First-principles data

Crystal	System	Method	Remark	CBM depth below vacuum [eV]
MoTe2	sheet	rev-vdW-DF2	-	3.97
InTe	sheet, bilayer, 180° twist, Te on top of Te	PBE+D3	-	3.95
MoSe2	sheet	HSE06@PBE	-	3.35
ZrSSe	sheet, 2L, parallel, top-layer S over bottom-layer Se	optB88-vdW	doubtful	5.64
SnSb2Te4	sheet, 2L, θ = 0°, Te aligned over a deeper Te atom	r2SCAN meta-GGA	-	4.24
GeBi2Te4	sheet	GGA-PBE	-	3.89
CaCl2	sheet, 2L, parallel, top-layer Cl over bottom-layer Ca	PBEsol+D3(BJ)	-	2.62
CdF2	sheet	PBE+D3(BJ)	-	4.94